underdense amorphous InGaZnO4 of density 4.75 g/cm³, H atom (of a hydroxyl; nearest O at 0.975 and 2.14 Å; its O has Zn at 2.09 Å (which has 4 O), Zn at 2.11 Å (4 O), In at 2.26 Å (6 O)) at interstitial H (charge +1; as a hydroxyl; nearest metals Zn at 2.4 Å, In at 2.5 Å, Zn at 2.6 Å, Ga at 3.3 Å and Ga at 3.7 Å) by r2SCAN (remark: such values missed their lab check, which had only other elements; a learned potential made the glass) → quadrupolar coupling C_Q(²H) 0.271 MHz, electric-field-gradient (EFG) asymmetry η 0.02